Computed values

crystal & space group & functional & remark & result \\
\hline
orthorhombic Pd6Cu2Al & Fmmm, No. 69 & r2SCAN meta-GGA & - & elastic modulus c44 97.8 GPa; elastic modulus c55 55.2 GPa; elastic modulus c66 93.8 GPa \\
orthorhombic SrLaAgS3 & Cmcm, No. 63 & r2SCAN+rVV10 & elastically unstable & elastic modulus c44 -5.1 GPa; elastic modulus c55 29.8 GPa; elastic modulus c66 35.9 GPa \\
orthorhombic Au4GaSn5 & Immm, No. 71 & r2SCAN meta-GGA & - & elastic modulus c11 89.5 GPa; elastic modulus c12 55.0 GPa; elastic modulus c13 54.4 GPa; elastic modulus c22 77.4 GPa; elastic modulus c23 58.3 GPa; elastic modulus c33 112 GPa \\
hexagonal Sc3Ag3Au2 & P-62m, No. 189 & r2SCAN meta-GGA & - & elastic modulus c11 160 GPa; elastic modulus c12 75.0 GPa; elastic modulus c13 71.7 GPa; elastic modulus c33 117 GPa; elastic modulus c44 41.4 GPa \\
C4H5AgN2 & P21/c & r2SCAN+rVV10 & - & elastic modulus c11 22.4 GPa; elastic modulus c12 12.3 GPa; elastic modulus c13 8.0 GPa; elastic modulus c22 31.5 GPa; elastic modulus c23 27.0 GPa; elastic modulus c33 126 GPa \\
triclinic C10H6BrNO2 & P-1, No. 2 & r2SCAN+rVV10 & - & elastic modulus c24 6.2 GPa; elastic modulus c25 -3.9 GPa; elastic modulus c26 -6.4 GPa; elastic modulus c34 3.3 GPa; elastic modulus c35 -4.3 GPa; elastic modulus c36 -4.0 GPa \\
orthorhombic Ti3CoC & Cmcm, No. 63 & r2SCAN meta-GGA & - & elastic modulus c44 71.1 GPa; elastic modulus c55 94.3 GPa; elastic modulus c66 105 GPa \\
orthorhombic MgNi6Al5 & Immm, No. 71 & r2SCAN meta-GGA & - & elastic modulus c11 299 GPa; elastic modulus c12 135 GPa; elastic modulus c13 50.1 GPa; elastic modulus c22 208 GPa; elastic modulus c23 137 GPa; elastic modulus c33 292 GPa \\
orthorhombic Rb3ZnBr5 & Pnma, No. 62 & r2SCAN+rVV10 & - & elastic modulus c44 7.2 GPa; elastic modulus c55 8.4 GPa; elastic modulus c66 8.9 GPa \\
monoclinic NbTeI3 & P2/c, No. 13 & r2SCAN+rVV10 & - & elastic modulus c44 2.9 GPa; elastic modulus c55 8.8 GPa; elastic modulus c66 1.9 GPa; elastic modulus c15 -1.5 GPa; elastic modulus c25 1.0 GPa; elastic modulus c35 -5.5 GPa \\
monoclinic MgIn2F4 & C2/c, No. 15 & r2SCAN meta-GGA & - & elastic modulus c11 65.2 GPa; elastic modulus c12 7.0 GPa; elastic modulus c13 5.3 GPa; elastic modulus c22 43.6 GPa; elastic modulus c23 16.1 GPa; elastic modulus c33 62.4 GPa \\
orthorhombic RbOH·H2O & Cmc21, No. 36 & r2SCAN meta-GGA & - & elastic modulus c44 8.7 GPa; elastic modulus c55 6.2 GPa; elastic modulus c66 22.2 GPa \\
TlBa2(OH)7 & C2/c & r2SCAN meta-GGA & - & elastic modulus c11 69.5 GPa; elastic modulus c12 29.3 GPa; elastic modulus c13 34.2 GPa; elastic modulus c22 58.6 GPa; elastic modulus c23 35.4 GPa; elastic modulus c33 71.7 GPa \\
Sr3Au2Al4 & C2/m & r2SCAN meta-GGA & - & elastic modulus c44 26.7 GPa; elastic modulus c55 21.3 GPa; elastic modulus c66 28.1 GPa; elastic modulus c15 -0.5 GPa; elastic modulus c25 -10.3 GPa; elastic modulus c35 2.1 GPa \\
orthorhombic Nb2Pd3Se8 & Pbam, No. 55 & r2SCAN meta-GGA & - & elastic modulus c44 9.5 GPa; elastic modulus c55 13.0 GPa; elastic modulus c66 26.5 GPa \\
IrVTe4 & Cm & r2SCAN+rVV10 & - & elastic modulus c44 22.9 GPa; elastic modulus c55 14.0 GPa; elastic modulus c66 27.2 GPa; elastic modulus c15 -3.3 GPa; elastic modulus c25 -2.8 GPa; elastic modulus c35 -18.3 GPa \\
FeV3(PO4)6 & R3 & r2SCAN+U & - & elastic modulus c15 0.3 GPa \\
monoclinic Ca2Ge3O8 & C2/m, No. 12 & r2SCAN meta-GGA & - & elastic modulus c11 228 GPa; elastic modulus c12 65.2 GPa; elastic modulus c13 99.4 GPa; elastic modulus c22 264 GPa; elastic modulus c23 136 GPa; elastic modulus c33 263 GPa \\
monoclinic Sc4GeTe2Se & P2/m, No. 10 & r2SCAN meta-GGA & - & elastic modulus c44 59.1 GPa; elastic modulus c55 57.9 GPa; elastic modulus c66 49.0 GPa; elastic modulus c15 -15.7 GPa; elastic modulus c25 16.4 GPa; elastic modulus c35 0.0 GPa \\
MgZn2TeO6 & C2/c & r2SCAN meta-GGA & - & elastic modulus c46 -17.2 GPa \\
orthorhombic Y3P2S & Immm, No. 71 & r2SCAN meta-GGA & - & elastic modulus c44 50.7 GPa; elastic modulus c55 93.3 GPa; elastic modulus c66 51.4 GPa \\
monoclinic Sr2Ca2Mn3TiO12 & Pm, No. 6 & r2SCAN+U & - & elastic modulus c46 -0.2 GPa \\
monoclinic La3YNi2 & C2/m, No. 12 & r2SCAN meta-GGA & - & elastic modulus c46 -5.0 GPa \\
hexagonal WMoNi2P4 & P-6m2, No. 187 & r2SCAN meta-GGA & - & elastic modulus c11 328 GPa; elastic modulus c12 131 GPa; elastic modulus c13 134 GPa; elastic modulus c33 372 GPa; elastic modulus c44 151 GPa \\
tetragonal GaPSe4 & I-4, No. 82 & r2SCAN+rVV10 & - & elastic modulus c11 45.7 GPa; elastic modulus c12 3.6 GPa; elastic modulus c13 26.0 GPa; elastic modulus c33 44.6 GPa; elastic modulus c44 29.3 GPa; elastic modulus c66 15.1 GPa \\
triclinic C18H18AuN6NaO2S6 & P-1, No. 2 & r2SCAN+rVV10 & - & elastic modulus c11 19.4 GPa; elastic modulus c12 8.2 GPa; elastic modulus c13 10.9 GPa; elastic modulus c22 21.7 GPa; elastic modulus c23 16.2 GPa; elastic modulus c33 24.7 GPa \\
cubic Pr2Zr2O7 & Fd-3m, No. 227 & r2SCAN meta-GGA & - & elastic modulus c11 293 GPa; elastic modulus c12 115 GPa; elastic modulus c44 95.3 GPa \\
monoclinic Ba7Ir6O19 & C2/m, No. 12 & r2SCAN meta-GGA & - & elastic modulus c46 1.8 GPa \\
Pt5Zn2Ge & Pbam & r2SCAN meta-GGA & - & elastic modulus c11 275 GPa; elastic modulus c12 146 GPa; elastic modulus c13 179 GPa; elastic modulus c22 326 GPa; elastic modulus c23 181 GPa; elastic modulus c33 298 GPa \\
BaBi2Se4 & Cmcm & r2SCAN+rVV10 & - & elastic modulus c11 91.4 GPa; elastic modulus c12 40.0 GPa; elastic modulus c13 32.6 GPa; elastic modulus c22 68.4 GPa; elastic modulus c23 45.0 GPa; elastic modulus c33 72.8 GPa \\
monoclinic YO(OH) & - & r2SCAN meta-GGA & - & elastic modulus c11 193 GPa; elastic modulus c12 79.2 GPa; elastic modulus c13 87.4 GPa; elastic modulus c22 192 GPa; elastic modulus c23 59.3 GPa; elastic modulus c33 210 GPa \\
C12H22Br2 & C2/c & r2SCAN+rVV10 & - & elastic modulus c44 6.3 GPa; elastic modulus c55 8.3 GPa; elastic modulus c66 5.7 GPa; elastic modulus c15 0.5 GPa; elastic modulus c25 -0.7 GPa; elastic modulus c35 0.5 GPa \\